Simulation summary

With r2SCAN+rVV10, we obtain for MnAsSe₄ (C2/m) (for T = 300 K) (remark: metallic, and in good metals electrons carry most of the heat; the lattice part leaves out scattering by electrons, so may be too high) a lattice thermal conductivity of 9.6 W/m-K, an isotopically pure lattice thermal conductivity of 9.8 W/m-K, a lattice thermal conductivity at a grain size of 100 nm of 6.2 W/m-K, a lattice thermal diffusivity of 5.4 mm²/s, a volumetric heat capacity at constant volume of 1.77 MJ/(m³ K) and a heat-capacity-weighted mean anharmonic linewidth relative to frequency (%) of 0.89.